Simulation summary

When monoclinic C2 Cr3 N2 Ti1 (C2/m) is calculated with PET-OMat-S (machine-learned potential), the G_VRH is 167.8 GPa, the polycrystalline Young's modulus (Hill) is 413.9 GPa, the VRH Poisson's ratio is 0.234, the longitudinal wave velocity of the polycrystalline aggregate is 8.938 km s⁻¹, the shear sound speed (polycrystalline) is 5.269 km s⁻¹ and the Debye characteristic temperature from elastic data is 842.3 K.
We ran PET-OMat-S (machine-learned potential) on monoclinic Cd3 Se4 Sn1 (P2/c) and found that its G_VRH is 24.57 GPa, its polycrystalline Young's modulus (Hill) is 64.12 GPa, its highest phonon frequency at q = 0 for the cell used in the calculation is 140.2 1/cm, its ΔE relative to the I4/mmm configuration is -2.763 meV atom⁻¹, its VRH Poisson's ratio is 0.305 and its longitudinal wave velocity of the polycrystalline aggregate is 3.677 km s⁻¹.
When KCoO2 (R-3m) is calculated with PET-MAD-S 1.6+D3(BJ) (machine-learned potential), the G_VRH is 89.21 GPa, the polycrystalline Young's modulus (Hill) is 222.3 GPa, the second-order elastic constant C11 is 298.9 GPa, the second-order elastic constant C12 is 76.82 GPa, the second-order elastic constant C13 is 67.23 GPa and the second-order elastic constant C33 is 292.3 GPa.
Experiment gives CO2 (solid, Pa-3) a Young's modulus of 13.12 GPa (80 K). When CO2 (I-42d) is calculated with MACE-MPA-0 (machine-learned potential), the G_VRH is 120.8 GPa, the polycrystalline Young's modulus (Hill) is 277.4 GPa, the second-order elastic constant C11 is 269.1 GPa, the second-order elastic constant C12 is -23.42 GPa, the second-order elastic constant C13 is 117.8 GPa and the second-order elastic constant C33 is 295.1 GPa.
When Al2NP (Pmn21) is calculated with DFT (PBEsol), the G_VRH is 51.79 GPa, the polycrystalline Young's modulus (Hill) is 135.7 GPa, the VRH Poisson's ratio is 0.310, the Vickers hardness (empirical model) is 7.820 GPa, the longitudinal wave velocity of the polycrystalline aggregate is 8.174 km s⁻¹ and the shear sound speed (polycrystalline) is 4.286 km s⁻¹.
We ran EAM (force field) on FeCo3Pt3 (Cm) and found that its G_VRH is 55.61 GPa, its polycrystalline Young's modulus (Hill) is 153.2 GPa, its VRH Poisson's ratio is 0.378, its longitudinal wave velocity of the polycrystalline aggregate is 4.275 km s⁻¹, its shear sound speed (polycrystalline) is 1.896 km s⁻¹ and its Debye characteristic temperature from elastic data is 274.2 K.
We ran PET-MAD-S 1.6 (machine-learned potential) on Zn2SnSiAs4 (I-42m) and found that its G_VRH is 37.61 GPa, its polycrystalline Young's modulus (Hill) is 93.96 GPa, its second-order elastic constant C11 is 96.62 GPa, its second-order elastic constant C12 is 45.49 GPa, its second-order elastic constant C13 is 45.89 GPa and its second-order elastic constant C33 is 94.45 GPa.
We ran MACE-MPA-0 (machine-learned potential) on triclinic As4 Be1 Si2 Zn1 (P1) and found that its G_VRH is 37.10 GPa, its polycrystalline Young's modulus (Hill) is 95.51 GPa, its highest phonon frequency at q = 0 for the cell used in the calculation is 477.2 1/cm, its ΔE relative to the I-4 configuration is -0.678 meV atom⁻¹, its VRH Poisson's ratio is 0.287 and its longitudinal wave velocity of the polycrystalline aggregate is 5.387 km s⁻¹.
When tetragonal Ba2 K1 P2 Rb1 (P-4m2) is calculated with r2SCAN meta-GGA, the G_VRH is 10.85 GPa, the polycrystalline Young's modulus (Hill) is 28.45 GPa, the second-order elastic constant C11 is 39.04 GPa, the second-order elastic constant C12 is 22.19 GPa and the second-order elastic constant C13 is 14.04 GPa.
When monoclinic Au1 Co3 Hf4 (Pm) is calculated with SevenNet-l3i5 (machine-learned potential), the G_VRH is 19.45 GPa, the polycrystalline Young's modulus (Hill) is 55.54 GPa, the VRH Poisson's ratio is 0.428, the longitudinal wave velocity of the polycrystalline aggregate is 3.416 km s⁻¹, the shear sound speed (polycrystalline) is 1.214 km s⁻¹ and the Debye characteristic temperature from elastic data is 159.4 K.
When tetragonal Ag1 Al1 Ga4 Se8 (P-42m) (in the AgIn4AlSe8 lattice) is calculated with r2SCAN meta-GGA, the G_VRH is 19.18 GPa, the polycrystalline Young's modulus (Hill) is 44.42 GPa, the second-order elastic constant C11 is 44.18 GPa, the second-order elastic constant C12 is 13.44 GPa and the second-order elastic constant C13 is 12.20 GPa.
When rhombohedral Rb1 Rh1 S2 (R3m) (in the CsRhS2 lattice) is calculated with BEEF-vdW, the G_VRH is 27.16 GPa, the polycrystalline Young's modulus (Hill) is 67.70 GPa, the second-order elastic constant C11 is 102.0 GPa, the second-order elastic constant C12 is 29.92 GPa and the second-order elastic constant C13 is 17.89 GPa.